* bare NiSi(010), in the setting Pnma, whose b is the shortest axis, surface Ni atom (bonded to 5 Si, and to Zn of the adsorbate; 0.1 Å below the adsorbate-free surface's top heavy atom) beside intact adsorbed ZnEt2, coverage 0.44 per nm²: PBEsol ΔSCF on r2SCAN+rVV10 geometries (remark: its lab check passed, but had no case like this; the thin slab distorts; the surface is metastable, as it has a lower form; its calibration, in a metal, may not carry over; at best metastable, as a reacted form is lower) core-level Ni 2p3/2 binding energy (from the Fermi level, calibrated to one measured line) 852.96 eV
* Ge(111)-H surface, reaction GeH4(g) + H* → GeH3* + H2(g) (exchange with a surface group; the molecule's Ge atom gives one of its own H atoms to the leaving group, and takes the surface's) at a surface Ge atom, 1.25 nm² slab cell: RPBE//r2SCAN+rVV10 (remark: not checked against measurements) activation barrier (from the adsorbed state) 2.01 eV, transition-state energy (relative to the separated reactants) 2.08 eV, reverse barrier (from the adsorbed products) 2.27 eV, overall barrier (largest rise from any state to a later one, desorption included) 2.08 eV
* InGaZnO4 in the R3m structure with 25% Sb occupancy of the Zn positions (dopant density 3.1×10²¹ cm⁻³), crystal with Ga and Zn in different layers, neutral dopants repeated periodically, lattice constants of the undoped crystal (r2SCAN), site symmetry 1, SOC excluded: LAK on r2SCAN geometries (remark: not checked against measurements; the host is distorted throughout the cell; another form is close in energy, and other methods may prefer it) shift on doping of the lowest level into which the conduction band edge splits -1.642 eV, spectral weight of the lowest level into which the conduction band edge splits 32 %, shift on doping of the second-lowest level into which the conduction band edge splits 0.755 eV, spectral weight of the second-lowest level into which the conduction band edge splits 59 %
* HfO2-on-SiO2 dielectric stack on the (001) surface of silicon, Si atom (bonded to 4 Si at 2.36 to 2.39 Å; 5.6 Å from the defect's centre; 1.8 Å into the Si from the Si/SiO2 interface at the channel's upper face) at interstitial H (charge -1; 1.4 Å into the amorphous SiO2 from the Si/SiO2 interface at the channel's upper face) in a stack: HSE06 ΔSCF (remark: atoms' shifts narrowly missed their lab check; one small model of the interface; the frozen core made Si's shifts 12% too large in test molecules) core-level Si 2p binding-energy shift (relative to the same atom without the defect) -0.30 eV